compound & system & functional & remark & result \\
\hline
the gas-phase dissociative electron attachment e⁻ + SiHBr3 → SiBr3 + H⁻ & - & r2SCAN-D4//ωB97X-D3(BJ) & not checked against measurements & thermochemical reaction threshold ΔE(0 K) 2.83 eV \\
amorphous TiO2 with 4.1 OH per nm² & tricarbonyl(trimethylenemethane)ruthenium adsorbed, 1.46 nm² cell & transition-state theory on HSE06-D3(BJ)//r2SCAN+rVV10 & not checked against measurements; one patch of a glass that a learned potential made & Arrhenius activation energy for molecular desorption (250 °C) 0.92 eV; common logarithm of k_des in s⁻¹ for the molecularly adsorbed species leaving intact at 150 °C 6.3; common logarithm of k_des in s⁻¹ for the molecularly adsorbed species leaving intact at 250 °C 8.4; common logarithm of k_des in s⁻¹ for the molecularly adsorbed species leaving intact at 350 °C 9.8; common logarithm of k_des in s⁻¹ for the molecularly adsorbed species leaving intact at 450 °C 10.8 \\
reaction [Y(HO2)(H2O)6]²⁺ + HO2⁻ ⇌ [Y(HO2)2(H2O)5]⁺ + H2O in aqueous solution & ligand, in any protonation state: peroxide & ωB97M-V/SMD//B3LYP-D4 with 12 explicit outer waters plus a DLPNO-CCSD(T) correction found without them & the same calculation in ωB97M-V/SMD missed its lab check; the method's mean absolute error on like measurements is 2.3 log units & log10 of the complex formation constant at 25 °C 5.6 \\
the gas-phase ion-pair formation e⁻ + MoCl(CO)5 → MoCl(CO)4⁻ + CO⁺ + e⁻ & - & B2GP-PLYP-D3(BJ)//ωB97X-D3(BJ) & not checked against measurements & thermochemical reaction threshold ΔE(0 K) 11.49 eV \\
gaseous SiH3(CH2Ph) & name: (benzyl)silane & ωB97M-V//ωB97X-D3(BJ) & not checked against measurements & vertical ionisation energy (VIE) 8.64 eV; IE_ad 8.32 eV \\
bare Co(0001) surface & C atom (in CH3In; bonded to 3 H and In) of reacted InMe3 (split into CH3In (on Co) and 2 × CH3 (on Co)), 1.19 nm⁻² coverage & RPBE ΔSCF on r2SCAN+rVV10 geometries & its lab check passed, but had no case like this; other products may be lower; the hole is probably overscreened in this small cell; a charge-transfer final state, so the main line may lie higher & C 1s BE (vs. EF, one-point calibration to experiment) 284.01 eV \\
amorphous In-Ga-Zn oxide (In:Ga:Zn = 3:1:2) & Ga atom (bonded to 4 O; 3.93 Å from the defect) at an O vacancy (charge +2; the missing O was bonded to 2 In and 1 Ga; nearest metals Ga at 2.4 Å, In at 2.6 Å, Ga at 3.2 Å, In at 3.3 Å and Zn at 3.4 Å) & LAK on r2SCAN geometries & such values missed their lab check; a learned potential made the glass & C_Q(⁷¹Ga) 16.7 MHz \\
an extra Cu atom in amorphous MgAl2O4 & charge 0, mean over cells' lowest sites & DFT (r2SCAN) & this method missed its lab check; a learned potential made the glass & distance from Cu to its nearest neighbor 2.02 Å \\
amorphous Al2O3 with 7.2 OH/nm² & reaction APTES → C9H22NO3Si* + H* (by N-H scission; APTES = (3-aminopropyl)triethoxysilane), simulation cell cross-section 1.11 nm² & HSE06-D3(BJ)//r2SCAN+rVV10 & r2SCAN+rVV10 missed its lab check on barriers; crowded by its periodic images; one patch of a glass that a learned potential made; the slab has a lower form & ΔE‡ (from the adsorbed state) 1.58 eV; apparent barrier (transition state vs. separated reactants) -0.77 eV \\
a-GaZnO (Ga:Zn = 1:1) & H atom (of a hydroxyl; nearest O at 0.988 and 1.76 Å; its O has Ga at 1.93 Å (which has 5 O), Zn at 2.05 Å (5 O)) at interstitial H (charge -1; as a hydroxyl; nearest metals Ga at 2.4 Å, Ga at 2.5 Å, Zn at 2.5 Å, Ga at 2.7 Å and Ga at 2.9 Å) & DFT (r2SCAN) & such values missed their lab check, which had only other elements; a learned potential made the glass; metals trap two of the electrons, and in HSE06 such forms are almost never as stable as charge +1; includes a lasting rearrangement of the glass & electric quadrupole coupling constant C_Q of the ²H nucleus 0.221 MHz; electric-field-gradient (EFG) asymmetry η 0.05 \\
the reaction cyclo[CH(SiI)CHCHCHCH]* → (Cp)* + SiI* on Si-terminated Mo3Si(110) & - & harmonic transition-state theory on optB88-vdW//rev-vdW-DF2 & the same calculation in rev-vdW-DF2 missed its lab check on barriers; the barrier may be far too high, as the path may not begin at the reactant's lowest pose; no saddle was found on the path & log10 of the forward rate constant in s⁻¹ at 200 °C 5.8; log10 of the forward rate constant in s⁻¹ at 300 °C 7.2; log10 of the forward rate constant in s⁻¹ at 400 °C 8.2; common logarithm of the rate constant of the back reaction in s⁻¹ per site, at 300 °C and unit coverages 6.1 \\
SiHCl3/Ni(111), clean surface & coverage 1.20 per nm², reacted: split into SiCl2 (on Ni), H (on Ni) and Cl (on Ni), 1 Si-H and 1 Si-Cl bonds opened & rev-vdW-DF2 & the same calculation in r2SCAN+rVV10 missed its lab check; other products may be lower & reaction energy for chemisorption from the gas, with reaction at the surface (negative = exothermic) -2.50 eV \\
Σ11 (77-1)/(-5-57)[1-10] asymmetric tilt grain boundary in rock-salt MgO & - & DFT (r2SCAN) & not checked against measurements & separation energy 2.57 J m-2 \\
unsupported (10-10) nanosheet of 6 cation layers taken from the wurtzite polymorph of ZnO (P6_3mc) & 1:1 replacement of oxygen by NH, 2 per side in a 34 Å² (2×1) cell & r2SCAN+rVV10 & not checked against measurements & interlayer relaxation between cation layers 1 and 2 relative to the bulk (numbered from the surface, averaged over both faces) -2.7 %; interlayer relaxation between cation layers 2 and 3 relative to the bulk (numbered from the surface, averaged over both faces) -0.5 %; interlayer relaxation between cation layers 3 and 4 relative to the bulk (numbered from the surface, averaged over both faces) -0.4 % \\
free-standing (011) slab of polar orthorhombic (Pca21) ZrO2 with 5 cation layers & polar axis along c, clean surfaces & one-shot HSE06 on r2SCAN+rVV10 orbitals and geometries & not checked against measurements; includes the effect of the field from its faces' net charge; it may have no barrier to the lower form; only metastable & surface excess energy per unit area relative to the parent crystal, averaged over both sides 1.599 J m-2; excess energy over the monoclinic bulk crystal (space group P21/c) 817.6 meV per cation \\
near-interfacial V_O in model 2 of an amorphous SiO2/InGaZnO4 bilayer, both layers amorphous & 3.4 Å into the amorphous InGaZnO4 from interface 2, total charge 0, reaction: the O vacancy + H2 → 2 H on its cations & r2SCAN + harmonic transition-state theory & one path at one site in one model; only H's modes are counted; no tunnelling; not checked against measurements & forward H/D kinetic isotope effect at 125 °C 3.7; forward H/D kinetic isotope effect at 400 °C 2.6; KIE (kH/kD) of the reverse reaction at 125 °C 2.0; KIE (kH/kD) of the reverse reaction at 400 °C 1.7 \\